| crystal | case | functional | remark | result |
|---|---|---|---|---|
| hydroxylated α-cristobalite SiO2(101) (4.9 single silanols/nm²) | reaction O-H* + MoCl5 → O-MoCl4* + HCl, A = 1.63 nm² per cell | rev-vdW-DF2//r²SCAN+rVV10 | r2SCAN+rVV10 missed its lab check on barriers; a higher saddle may lie on the way; includes a surface proton's move | activation barrier from the adsorbed state 0.04 eV |
| Si(100)-(2×1), with one F on each dimer atom | etch step (*Si)2(*SiF)GeF → the surface without it + GeF2(g) (GeF2 leaving, with its neighbour's F; Ge in place of the reacting Si atom), 1.18 nm² cell | r²SCAN+rVV10 | this method missed its lab check on barriers; a higher saddle may lie on the way; for the first to leave a perfect terrace; the saddle covers only part of the step; the saddle may be that of another motion | activation barrier 4.40 eV; E_a,rev (from an intermediate) 0.36 eV; overall barrier height with desorption, max(E_j − E_i) for state j after state i 4.91 eV |
| hydroxylated monoclinic HfO2(-111) surface with terminal and bridging OH densities of 2.3 and 2.3 nm⁻², respectively | reaction O-H* + HfI4 → O-HfI3* + HI (first ligand exchange), A = 1.31 nm² per surface cell | RPBE//r²SCAN+rVV10 | r2SCAN+rVV10 missed its lab check on barriers; a higher saddle may lie on the way; a lower path may exist; other bonds change too | activation energy from the adsorbed state 0.54 eV; overall kinetic barrier for reaction and desorption (largest cumulative climb between any state and a later one) 0.54 eV |
| GaN(10-10), with one NH2 on each top Ga and one H on each top N | reaction N-H* + HfCl4 → N-HfCl3* + HCl (first ligand exchange), 0.99 nm² cell | r²SCAN+rVV10 | this method missed its lab check on barriers; a higher saddle may lie on the way | activation energy from the adsorbed state 0.94 eV; ΔE‡ measured from the infinitely separated reactants -1.52 eV; E_a,rev (from adsorbed products) 0.47 eV; overall kinetic barrier for reaction and desorption (largest cumulative climb between any state and a later one) 2.19 eV |
| pristine (100) surface of TiN | reaction CF3C2H4SH → C3H4F3S* + H* (by S-H scission, on the surface's metal atoms), A = 1.16 nm² per cell | optB88-vdW//r²SCAN+rVV10 | r2SCAN+rVV10 missed its lab check on barriers; a structure isn't fully relaxed | activation barrier from the adsorbed state 0.58 eV; transition-state level, with the zero of energy at the separated reactants -0.39 eV |
| wurtzite-structured ZnO(10-10) with no adsorbates | reaction Hf(NEtMe)4 → Hf(NEtMe)3* + NEtMe* (dissociative adsorption), A = 1.34 nm² per surface cell | HSE06-D3(BJ)//r²SCAN+rVV10 | r2SCAN+rVV10 missed its lab check on barriers; a higher saddle may lie on the way; a lower path may exist; crowded by its periodic images; other bonds change too; the saddle covers only a later part of the step | activation energy from the adsorbed state 0.76 eV; ΔE‡ measured from the infinitely separated reactants -3.22 eV; reverse reaction barrier measured from an intermediate 0.50 eV |
| bare β-Si3N4(10-10) | etch step HCl(g) → Cl (on 1 Si) + H (on 1 N) (HCl splitting its H-Cl bond, starting over Si and N), 1.32 nm² cell | HSE06-D3(BJ)//r²SCAN+rVV10 | not checked against measurements; a barrierless path may exist | activation energy from the adsorbed state 0.14 eV; transition-state energy minus the sum of the isolated reactant energies -0.55 eV |
| Re(0001) with its terrace covered by 1.0 Br per nm² | etch step *ReBr + *Br → ReBr2(g) (the Re is an adatom, and takes Br from the terrace), surface area of 1.05 nm² per cell | r²SCAN+rVV10 | not checked against measurements; a higher saddle may lie on the way | activation barrier 0.79 eV; reverse activation barrier relative to the adsorbed products 0.52 eV |
| OH-terminated amorphous Al2O3 (7.2 OH nm⁻²) | reaction O-H* + Ru(chd)(CO)3 → O-Ru(CO)3(chd·H)* (Ru(chd)(CO)3 = tricarbonyl(1,3-cyclohexadiene)ruthenium), A = 1.11 nm² per cell | HSE06-D3(BJ)//r²SCAN+rVV10 | r2SCAN+rVV10 missed its lab check on barriers; a lower path may exist; one patch of a glass that a learned potential made; the slab has a lower form | activation barrier from the adsorbed state 2.04 eV; transition-state level, with the zero of energy at the separated reactants 1.05 eV |
| H/Ge(001)-(2×1) | reaction Si (second layer) + Ge (top layer) → Si (top layer) + Ge (second layer) (direct exchange between the top two layers; the two bonded atoms swap places directly, with no adatom or vacancy to help), A = 2.56 nm² per surface cell | r²SCAN+rVV10 | not checked against measurements | activation barrier 3.08 eV; energy barrier of the reverse step 3.21 eV |
| native copper oxide modeled as Cu2O(100) with 5.6 bridging OH nm⁻² | reaction RuCpEt(CO)2 → Ru(C5H5)Et(CO)* + CO (RuCpEt(CO)2 = dicarbonyl(cyclopentadienyl)(ethyl)ruthenium), A = 1.43 nm² per cell | r²SCAN+rVV10 | this method missed its lab check on barriers; a lower path may exist | activation barrier from the adsorbed state 1.80 eV; transition-state level, with the zero of energy at the separated reactants 0.96 eV |
| fluorinated rutile SnO2(110), with 9.3 F per nm² | ligand transfer F* + SiCl4 → Cl* + SiFCl3, which hands Cl to a top Sn atom (originally bonded to 5 O and 1 F), 1.29 nm² cell | r²SCAN+rVV10 | this method missed its lab check on barriers; sensitive to the slab's thickness | activation energy from the adsorbed state 1.14 eV; relative energy of the transition state, with the separated reactants as zero 0.69 eV; reverse activation barrier relative to the adsorbed products 1.92 eV; overall barrier height with desorption, max(E_j − E_i) for state j after state i 1.14 eV |